First-principles data

[DFT-r2SCAN] amorphous phase of InGaZnO4 (3 K/ps quench), O atom (bonded to 2 In and 1 Zn; 2.37 Å from the defect) at an O vacancy holding one H (charge +1; as H on metal; the missing O was bonded to 2 In, 1 Ga and 1 Zn; nearest metals Ga at 1.6 Å, Zn at 2.0 Å, In at 2.2 Å, In at 2.6 Å and Zn at 3.3 Å) (remark: not checked against measurements; a learned potential made the glass; without the cell's charged background, about 0.2 eV higher per unit of positive charge; with the core hole its sign may differ): O 1s binding energy shift without final-state effects, relative to the O average in the defect-free film = 0.38 eV, initial-state oxygen 1s core-electron binding energy minus that of the same atom without the defect = 0.62 eV